Task: estimate the r2SCAN with semicore states result for an In atom (bonded to 5 O at 2.10 to 2.25 Å) in amorphous 2:1:2 indium-gallium-zinc oxide (melt-quench model no. 1, without defects) (remark: such values missed their lab check, which had only other elements; a learned potential made the glass).
Answer: C_Q(¹¹⁵In) 213 MHz